DFT results

compound  space group  functional  remark  result
LaFrTe4  No. 125  r2SCAN+rVV10  -  nearest neighbours (Te–Te) 2.79 Å; nearest neighbours (La–Te) 3.33 Å; nearest neighbours (Fr–Te) 3.99 Å
AlPd5Se  No. 123  r²SCAN  metallic, and in good metals electrons carry most of the heat  bulk over shear modulus 3.32; longitudinal sound speed 4.66 km/s; transverse sound speed 2.16 km/s; mean sound speed 2.43 km/s; Debye temperature 289 K; minimum lattice thermal conductivity 0.79 W/(m K)
Ga2Zn4Ti3  No. 12  r²SCAN  -  field gradient Vzz (Ga) 5.60 ×10²¹ V/m²; field gradient's asymmetry (Ga) 0.04; quadrupole coupling size (Ga) 23.2 MHz; highest NQR line (Ga) 11.6 MHz
YbPd3B  Pm-3m  r²SCAN  -  colour CIELAB (L*) 78; colour CIELAB (a*) -8; colour CIELAB (b*) 4; colour CIELAB (C*) 9
CrMg6O8  No. 225  r2SCAN+U  -  electron density of states mass 4.5 m_e; effective density of conduction states at 300 K 2.4e+20 per cm³; distance to the next conduction band of its spin 2.79 eV; distance to the conduction bottom of the other spin 1.49 eV; hole mass 8.3 m_e; hole density of states mass 9.9 m_e
L12 CuNi3  -  r²SCAN  -  mean Bader basin volume (Ni) 10.8 Å³; mean Bader basin volume (Cu) 10.5 Å³
SnPdMgSc  No. 216  r²SCAN  -  plasma frequency 5.01 eV; rms Fermi velocity 7.45 ×10⁵ m/s; resistivity times mean free path 14.7 ×10⁻¹⁶ Ω m²
Al2LiBr8  No. 12  r2SCAN+rVV10  -  mean Bader basin volume (Li) 3.9 Å³; mean Bader basin volume (Al) 5.3 Å³; mean Bader basin volume (Br) 38.9 Å³
Cu2ScSr  No. 123  r²SCAN  -  field gradient Vzz (Sr) -8.11 ×10²¹ V/m²; field gradient's asymmetry (Sr) 0.00; quadrupole coupling size (Sr) 59.8 MHz; highest NQR line (Sr) 9.97 MHz; field gradient Vzz (Sc) 3.14 ×10²¹ V/m²; field gradient's asymmetry (Sc) 0.00
CrW3Ta4  No. 123  r²SCAN  -  absorption of a small sphere in water (400 to 700 nm) 13 μm²/μm³; absorption of a small sphere in water (700 to 1350 nm) 5.2 μm²/μm³
W5VTa4  No. 123  r²SCAN  -  nearest neighbours (V–W) 2.71 Å; nearest neighbours (Ta–W) 2.78 Å
Ta3MgS6  No. 182  r²SCAN  -  width of hyperbolic range 0.21 eV; mean interband ε2 from 800 to 2500 nm 0.06
W4Gd2O15  No. 2  r²SCAN  -  elastic constant (C45) -0.1 GPa; elastic constant (C46) 5.9 GPa; elastic constant (C56) 3.7 GPa
EuTlS2  No. 166  r2SCAN+rVV10  -  electrons per atom (filled shells, S 3p) 4.6; band centre from the Fermi level (filled shells, S 3p) -1.89 eV
InGa7Sb8  F-43m  r2SCAN + spin-orbit coupling  -  valence spin splitting 0.00 meV; conduction spin splitting 0.00 meV
La2RhGe  Amm2  r²SCAN  -  states at the Fermi level per eV per atom of its element (La 5d) 0.90; states at the Fermi level per eV per atom of its element (La 4f) 0.11; states at the Fermi level per eV per atom of its element (Rh 4d) 0.49; states at the Fermi level per eV per atom of its element (Ge 4s) 0.017; states at the Fermi level per eV per atom of its element (Ge 4p) 0.59
Li4Mn3VP4O16  No. 6  r2SCAN+U  -  magnetisation 0.078 T
Rh3Mg2Ge  No. 65  r²SCAN  -  plasma frequency 4.39 eV; rms Fermi velocity 6.94 ×10⁵ m/s; resistivity times mean free path 18.9 ×10⁻¹⁶ Ω m²; lowest plasma frequency 3.96 eV; highest plasma frequency 4.79 eV; resistivity times mean free path along best axis 16.7 ×10⁻¹⁶ Ω m²
C12H14O4Zn  No. 9  r2SCAN+rVV10 shifted to the HSE06 gap  -  refractive index at long wavelengths 1.65; electronic permittivity 2.73; refractive index at 589 nm 1.67; birefringence at long wavelengths 0.068; birefringence at 589 nm 0.072; Abbe number 61
PdMgNaCl6  No. 15  r²SCAN  -  nearest neighbours (Pd–Cl) 2.32 Å; nearest neighbours (Mg–Cl) 2.46 Å; nearest neighbours (Na–Cl) 2.78 Å
ZnPt2Pd3  No. 65  r²SCAN  -  resistivity times mean free path along worst axis 11.6 ×10⁻¹⁶ Ω m²
Al6Mn6La  No. 44  r²SCAN  -  electrons per atom (filled shells, La 5d) 2.7; band centre from the Fermi level (filled shells, La 5d) -2.39 eV; electrons per atom (filled shells, La 4f) 0.2; band centre from the Fermi level (filled shells, La 4f) -1.55 eV; electrons per atom (filled shells, Mn 3d) 5.6; band centre from the Fermi level (filled shells, Mn 3d) -2.87 eV
SnCdMgO4  No. 74  r²SCAN  -  calculated band gap 2.23 eV
C16H12CdN2O8  P2/c  r2SCAN+rVV10  -  nearest neighbours (H–C) 1.08 Å; nearest neighbours (C–O) 1.24 Å; nearest neighbours (N–C) 1.35 Å; nearest neighbours (C–C) 1.38 Å; nearest neighbours (Cd–O) 2.20 Å